Formula, Space group, Functional, Result
CaFe4Si4Zr, "P4/mmm, #123", DFT (r2SCAN), C11 163 GPa; C12 120 GPa; C13 82.7 GPa; C33 227 GPa; C44 82.4 GPa; C66 96.8 GPa
ordered LaGe0.75Si0.25, "Pmm2, #25", DFT (r2SCAN), C44 38.9 GPa; C55 31.3 GPa; C66 72.8 GPa
CaGa3Ir2, "Cmcm, #63", DFT (r2SCAN), C11 122 GPa; C12 72.8 GPa; C13 57.7 GPa; C22 180 GPa; C23 84.7 GPa; C33 280 GPa
Rb2Mn2(SO4)3, P213, r2SCAN+U, C11 94.6 GPa; C12 28.1 GPa; C44 26.7 GPa
Li13P4N10Cl3, Fm-3m, DFT (r2SCAN), C11 182 GPa; C12 17.9 GPa; C44 24.9 GPa
B2TiV, "Amm2, #38", DFT (r2SCAN), C11 559 GPa; C12 126 GPa; C13 99.8 GPa; C22 463 GPa; C23 122 GPa; C33 506 GPa
MnFeCrO4, P4122, r2SCAN+U, C11 273 GPa; C12 115 GPa; C13 152 GPa; C33 240 GPa; C44 82.3 GPa; C66 43.8 GPa
Au2MgO4Pt, "P2/m, #10", DFT (r2SCAN), C44 28.1 GPa; C55 29.4 GPa; C66 53.2 GPa; C15 0.6 GPa; C25 -4.0 GPa; C35 -1.9 GPa
LuPPt, "P-6m2, #187", DFT (r2SCAN), C11 255 GPa; C12 184 GPa; C13 83.5 GPa; C33 164 GPa; C44 53.9 GPa
DyCr2Ge2, I4/mmm, DFT (r2SCAN), C11 146 GPa; C12 68.4 GPa; C13 58.8 GPa; C33 198 GPa; C44 68.7 GPa; C66 60.9 GPa
BiMnO3, "C2/c, #15", r2SCAN+U, C44 41.8 GPa; C55 63.4 GPa; C66 66.8 GPa; C15 26.1 GPa; C25 14.0 GPa; C35 -5.8 GPa
Y5Zn6Zr, "Cmmm, #65", DFT (r2SCAN), C11 132 GPa; C12 28.9 GPa; C13 51.2 GPa; C22 128 GPa; C23 57.1 GPa; C33 104 GPa
InNbO6Sr2, "C2/m, #12", DFT (r2SCAN), C11 273 GPa; C12 89.6 GPa; C13 116 GPa; C22 264 GPa; C23 109 GPa; C33 273 GPa
La4N2S3, "C2/c, #15", DFT (r2SCAN), C11 127 GPa; C12 48.0 GPa; C13 47.1 GPa; C22 148 GPa; C23 55.0 GPa; C33 85.6 GPa
Lu11Y5O24, C2, DFT (r2SCAN), C11 261 GPa; C12 119 GPa; C13 98.6 GPa; C22 240 GPa; C23 120 GPa; C33 261 GPa
BaVO3, Cm, r2SCAN+U, C11 206 GPa; C12 75.3 GPa; C13 57.4 GPa; C22 211 GPa; C23 56.7 GPa; C33 249 GPa
RbSb2Se4, "P-1, #2", r2SCAN+rVV10, C11 30.4 GPa; C12 13.0 GPa; C13 16.5 GPa; C22 53.3 GPa; C23 18.1 GPa; C33 37.4 GPa
Mg3O24P6Ti4, "P-1, #2", r2SCAN+U, C44 70.8 GPa; C55 53.4 GPa; C66 52.7 GPa; C14 -6.5 GPa; C15 -12.5 GPa; C16 5.5 GPa
MgNaO6WY, "P21, #4", DFT (r2SCAN), C11 243 GPa; C12 95.1 GPa; C13 89.1 GPa; C22 242 GPa; C23 90.6 GPa; C33 233 GPa
Rb2SSe2Ti, "P-1, #2", r2SCAN+rVV10, C24 6.6 GPa; C25 0.4 GPa; C26 0.2 GPa; C34 -1.2 GPa; C35 -2.5 GPa; C36 -1.3 GPa
Cd2Sn2As3P, C2, r2SCAN+rVV10, C11 94.8 GPa; C12 48.7 GPa; C13 35.5 GPa; C22 84.2 GPa; C23 48.8 GPa; C33 95.3 GPa
CuIr2Zn, "C2/m, #12", DFT (r2SCAN), C44 124 GPa; C55 89.8 GPa; C66 63.6 GPa; C15 14.8 GPa; C25 26.9 GPa; C35 -45.5 GPa
CCaPRu2, "Cmcm, #63", DFT (r2SCAN), C11 216 GPa; C12 140 GPa; C13 119 GPa; C22 364 GPa; C23 113 GPa; C33 308 GPa
CuPdScY, "Amm2, #38", DFT (r2SCAN), C11 122 GPa; C12 69.2 GPa; C13 85.8 GPa; C22 97.1 GPa; C23 69.8 GPa; C33 124 GPa